Computed values

crystal & space group & case & functional & result \\
\hline
(HI)(I2) & P-1 & (100) surface & r2SCAN+rVV10 & γ_surf 0.2 J/m² \\
Ni2GdB2 & C2/c & - & r²SCAN & shear modulus μ 70 GPa; Young's modulus 184 GPa \\